First-principles data

Crystal; Space group; Case; Method; Remark; Result
baddeleyite-type HfO2; -; vacancy–aluminum complex (V_{O}–Al_{Hf}), q = +1, 3-fold coordinated O site, host O–Hf bond lengths 2.04–2.14 Å; DFT-r2SCAN; "such values missed their lab check, which had only other elements; the frozen core may make Hf's shifts 10 to 20% too large"; "Hf 4f XPS binding energy shift from the pristine host (initial-state approximation, one atom 3.1 Å away from the defect center) 0.14 eV; Hf 4f XPS binding energy shift from the pristine host (initial-state approximation, one atom 3.2 Å away from the defect center) 0.23 eV; Hf 4f XPS binding energy shift from the pristine host (initial-state approximation, one atom 3.3 Å away from the defect center) 0.44 eV; Hf 4f XPS binding energy shift from the pristine host (initial-state approximation, one atom 5.8 Å away from the defect center) 0.43 eV"
HfZrO4; Pc; vacancy of O next to interstitial H, polar orthorhombic phase, Hf and Zr in alternate (001) planes, charge +1, on the O site with 2 Hf at 2.04 to 2.14 Å and 1 Zr at 2.17 Å; DFT-r2SCAN; "such values missed their lab check, which had only other elements; the H fills the vacancy; the frozen core may make Hf's shifts 10 to 20% too large"; "Hf 4f XPS binding energy shift from the pristine host (initial-state approximation, one atom 2.1 Å away from the defect center) 0.37 eV; Hf 4f XPS binding energy shift from the pristine host (initial-state approximation, one atom 2.2 Å away from the defect center) 0.20 eV"